Simulation summary

Q: What does r2SCAN+rVV10 give for Fm-3m Ca(110) on Pna21 CdP2(100)?
A: The shortest interatomic distance across the interface is 2.76 angstrom and the interfacial dipole energy is -0.475 eV.

Task: estimate the r2SCAN result for an AuIr gate on HfO2 (remark: a learned potential made the glass).
Answer: electrode work function (WF) after interface cleavage 4.98 eV and unrelaxed Wad 0.622 J/m2

Q: What does r2SCAN+rVV10 give for R-3c AlF3(01-12) on Fm-3m BaTe(100)?
A: The separation work is 0.643 J/m2, the shortest interatomic distance across the interface is 2.46 angstrom and the interfacial dipole energy is 1.74 eV.

Task: estimate the r2SCAN+rVV10 result for a 1T-PtTe2(0001)/hexagonal GaN(10-10) junction (remark: this method failed a lab check: work of separation).
Answer: separation work 0.572 J/m2

Q: What does r2SCAN+rVV10 give for P4/nmm BaZrN2(001) on I4/mmm Sr3Ti2O7(001)?
A: The separation work is 0.727 J/m2, the shortest interatomic distance across the interface is 2.61 angstrom and the interfacial dipole energy is 0.110 eV.

Q: What does a dielectric-dependent hybrid + SOC give for Ca0.5Pb0.5SnO3/BiScO3 on BiScO3(001) (remark: this method failed a lab check: barrier for electrons)?
A: The CBO (BiScO3 relative to Ca0.5Pb0.5SnO3) is 0.272 eV.

Task: estimate the r2SCAN+rVV10 result for I4/mcm Fe2B(101) on F-43m BeS(110) (remark: this method failed a lab check: work of separation).
Answer: separation work 1.41 J/m2

Task: estimate the r2SCAN+rVV10 result for P-6m2 MoP(10-10) on Pn-3m Ag2O(110) (remark: this method failed a lab check: work of separation).
Answer: separation work 1.82 J/m2

Q: What does r2SCAN give for In5S6Tl [No. 11]?
A: The shear modulus G is 19 GPa and the E is 49 GPa.

Q: What does r2SCAN+rVV10 give for an orthorhombic PtF4(110)/hexagonal InGaO3(0001) junction?
A: The separation work is 1.54 J/m2, the shortest interatomic distance across the interface is 2.02 angstrom and the interfacial dipole energy is 0.722 eV.

Q: What does r2SCAN+rVV10 give for a cubic antiperovskite Na3OCl(100)/tetragonal BaTiO3(100) junction?
A: The separation work is 1.98 J/m2, the shortest interatomic distance across the interface is 1.84 angstrom and the interfacial dipole energy is -2.55 eV.

Task: estimate the r2SCAN+rVV10 with HSE06 band edges result for the B1 MgO(100)/cubic LuNiSb(100) heterojunction, fit 4.
Answer: VBO (MgO relative to LuNiSb) -3.51 eV and CBO (MgO relative to LuNiSb) 2.84 eV